{"formula": "ordered Sr0.75Ca0.25Ag2", "sg": "Cm, no. 8", "xc": "DFT (PBEsol)", "ΔH_f [eV/atom]": -0.3}
{"formula": "Au2Bi2O2SSe", "sg": "P4mm", "xc": "DFT (r2SCAN)", "remark": "doubtful: it includes the strain energy of another functional's geometry", "ΔH_f [eV/atom]": -0.6}
{"formula": "Au2Cs4SbAs", "sg": "Amm2, no. 38", "xc": "DFT (LDA)", "ΔH_f [eV/atom]": -0.6}
{"formula": "CuPtY2", "sg": "Amm2, no. 38", "xc": "PET-OMAD-S (machine-learned potential)", "ΔH_f [eV/atom]": -0.8}
{"formula": "CdGePAs", "sg": "I2_12_12_1, no. 24", "xc": "SCAN+rVV10", "ΔH_f [eV/atom]": -0.1}
{"formula": "LaRbKCsI6", "sg": "R3, no. 146", "xc": "hybrid DFT (HSE06)", "ΔH_f [eV/atom]": -1.8}
{"formula": "Au2AgMnS4", "sg": "I-42m, no. 121", "xc": "DFT (PBEsol)", "ΔH_f [eV/atom]": -0.1}
{"formula": "Hg3CdSSeTe2", "sg": "Amm2, no. 38", "xc": "SCAN", "remark": "doubtful: it includes the strain energy of another functional's geometry", "ΔH_f [eV/atom]": -0.3}
{"formula": "Ta3GeC", "sg": "Cmcm", "xc": "hybrid DFT (HSE06)", "ΔH_f [eV/atom]": -0.6}
{"formula": "Ta4Ga2CN", "sg": "P-3m1", "xc": "TPSS", "ΔH_f [eV/atom]": -0.6}
{"formula": "RhSbSe", "sg": "P2_13, no. 198", "xc": "optB86b-vdW", "remark": "doubtful: it includes the strain energy of another functional's geometry", "ΔH_f [eV/atom]": -0.6}
{"formula": "ordered GeSe0.8Te0.2", "sg": "Immm, no. 71", "xc": "SCAN+rVV10", "remark": "doubtful: it includes the strain energy of another functional's geometry", "ΔH_f [eV/atom]": -0.1}
{"formula": "ZnHg3SeTe3", "sg": "Pm, no. 6", "xc": "DFT (LDA)", "ΔH_f [eV/atom]": -0.2}
{"formula": "LuFrTe2", "sg": "P6_3/mmc, no. 194", "xc": "DFT (r2SCAN)", "ΔH_f [eV/atom]": -1.5}
{"formula": "NbHfC", "sg": "Fmmm, no. 69", "xc": "r2SCAN-L", "ΔH_f [eV/atom]": -0.2}
{"formula": "Pt3STe4Se", "sg": "R3, no. 146", "xc": "HSE06+D3(BJ)", "ΔH_f [eV/atom]": -0.5}